Ta3Ru (Fm-3m); WC; mean density of states in a window of roughly ±0.2 eV centred on EF: 0.605 states/eV per atom; average Fermi velocity: 5.113 10⁵ m/s
trigonal CaLa₂Te₃ (P3̄m1); DFT (LDA); mean density of states in a window of roughly ±0.2 eV centred on EF: 0.511 states/eV per atom